Simulation summary

According to RPBE on rescaled r2SCAN geometries, (100) cleavage through a layer of substitutional Ge on Mo sites in molybdenum (space group Im-3m) (Ge areal density 2.52 nm⁻², i.e. 1 per 4 in-plane primitive cells, uncharged cell, interlayer spacing 1.58 Å at the cut) (remark: not checked against measurements; may be of another magnetic state) has a relaxed work of separation (both faces together) of 5.19 J/m².
According to PBEsol on rescaled r2SCAN geometries, cleavage along the (101) plane of zirconium(IV) oxide (space group P4_2/nmc) (tetragonal structure, cut between atomic planes 1.17 Å apart, O-terminated on both sides, reconstructed in a 3.60 × 12.70 Å cell) (remark: not checked against measurements) has a relaxed work of separation (both faces together, for the lowest structure found in r2SCAN) of 2.31 J/m².
According to RPBE on rescaled r2SCAN geometries, cleavage along the (01-12) plane of tungsten monocarbide (space group P-6m2) (WC prototype, cleavage through the 0.41 Å interlayer gap, complementary C and W terminations) (remark: not checked against measurements; may be of another magnetic state) has a relaxed work of separation (both faces together, in the 1×1 cell) of 7.47 J/m², a rigid work of separation (both faces together, unrelaxed) of 9.47 J/m² and a peak traction (in rigid separation, estimated at r2SCAN's peak opening) of 75.8 GPa.
According to r2SCAN+rVV10 on r2SCAN geometries, (111) cleavage through a layer of substitutional Ru on Cu sites in copper (space group Fm-3m) (Ru areal density 6.03 nm⁻², i.e. 1 per 3 in-plane primitive cells, uncharged cell, interlayer spacing 2.06 Å at the cut) (remark: not checked against measurements) has a relaxed work of separation (both faces together) of 3.89 J/m².
At the HSE06 on r2SCAN geometries level, cleavage along the (110) plane of disilicon dinitride oxide (space group Cmc2_1) (sinoite structure, axes c < b < a, cut between atomic planes 1.47 Å apart, N-terminated on both sides) (remark: not checked against measurements) shows a relaxed work of separation (both faces together, in the 1×1 cell) of 4.02 J/m².
At the DFT (r2SCAN) level, (111) cleavage through a layer of substitutional Au on Rh sites in elemental rhodium (space group Fm-3m) (Au areal density 4.0 nm⁻², i.e. 1 per 4 in-plane primitive cells, uncharged cell, interlayer spacing 2.19 Å at the cut) (remark: not checked against measurements; r2SCAN probably overstates the clean faces' magnetism) shows a relaxed work of separation (both faces together) of 3.84 J/m².
According to r2SCAN+rVV10 on r2SCAN geometries, cleavage through a sheet of Hf on Ir sites in the (111) plane of Ir (space group Fm-3m) (3.91 Hf per nm² or 1 per 4 primitive cells of the plane, neutral cell, cut between atomic planes 2.22 Å apart) (remark: not checked against measurements) has a relaxed work of separation (both faces together) of 5.82 J/m².